Within RPBE, Ta at the coincidence interface of Cu(111) with N-terminated TiN(111) (one solute atom per 0.66 nm², matched at 4:3 surface cells, rotated by 30°, TiN strained by -2.4% and -2.4%) (remark: the same calculation in r2SCAN missed its lab check; an idealized interface, with no sites tried inside the TiN; the two sides sheared, so it depends on the coverage) is found to have a Rice-Wang change in work of separation per solute atom, solute on the TiN fracture surface (negative if embrittling) of -0.24 eV.

vacancy-compensated Mg-doped Pca2₁ ZrO<sub>2</sub>, Mg on 3.12% of cation sites and vacancies on 1.56% of O sites (polar-phase (111) in-plane lattice, ε<sub>∥</sub> = +3%, this phase in its lowest-energy epitaxial orientation, single quasirandom Zr<sub>31</sub>MgO<sub>63</sub> supercell) was studied in r2SCAN+rVV10 (remark: not checked against measurements; the polar phase is strongly distorted; the best-oriented polar phase is strongly distorted), where its energy relative to the polar orthorhombic Pca2_1 film equals 0.0 meV per formula unit.